Calculated properties

Li2AgF3 [P-3m1]
functional: DFT (PBEsol)
volume: 9.8 Å³/atom